Crystal	Symmetry	Functional	Remark	Result
Mn2SnSiO6	Cmmm	r2SCAN+U+rVV10	-	formation energy per atom -2.03 eV per atom
Ba(O2)Cl	P-4m2	r²SCAN	the magnetic order is undecided	magnetization M 0.25 μB per atom